First-principles data

LAK on r2SCAN geometries gives an O atom (bonded to 1 Ga and 2 Zn; 3.31 Å from the defect) at an O vacancy (charge +2; the missing O was bonded to 1 In and 2 Zn; nearest metals Zn at 2.2 Å, In at 2.4 Å, Zn at 3.0 Å, Ga at 3.1 Å and Ga at 3.2 Å) in underdense amorphous InGaZnO$_4$ of density 5.24 g/cm³ (remark: such values missed their lab check; a learned potential made the glass) a quadrupole coupling C_Q of ¹⁷O of 5.05 MHz.